First-principles data

With r2SCAN, we obtain for Zr4InGa (No. 97) a N(E) within ~0.2 eV of E_F of 0.939 states/eV per atom, a direction-averaged Drude plasma frequency of 3.792 eV, an in-plane Drude plasma frequency of 3.284 eV, a Drude plasma frequency for light polarized along c of 4.645 eV, a ρ_0λ averaged over transport directions of 13.49 10⁻¹⁶ Ω m² and a (ρλ)_ab of 16.46 10⁻¹⁶ Ω m².
With rVV10, we obtain for TiTeH2 (No. 166) (with the lattice vectors of HfTeH2) a N(E) within ~0.2 eV of E_F of 0.192 states/eV per atom.
Calculations on Sc3Se2S (No. 71) with HSE12s yield a N(E) within ~0.2 eV of E_F of 0.401 states/eV per atom.
Calculations on AuPd2In (P4/mmm) with LAK yield a N(E) within ~0.2 eV of E_F of 0.182 states/eV per atom and an average v_F of 6.498 10⁵ m/s.